Calculated properties

baddeleyite (zirconium(IV) oxide), barium atom occupying a zirconium lattice site (BaZr) | HSE06 hybrid DFT (remark: the host may rearrange around Ba_Zr(0)) | metastable acceptor ionization energy (−1/0) 1.73 eV | metastable transition level ε(−1/0) measured down from the CBM 3.48 eV
o-hafnium(IV) oxide (Pca2₁), pair made of an aluminum atom occupying a hafnium lattice site and a lanthanum atom occupying a hafnium lattice site (AlHf–LaHf) | HSE06 hybrid DFT | metastable transition level ε(−2/−1) measured from the VBM 1.32 eV | metastable transition level ε(−2/−1) measured down from the CBM 4.77 eV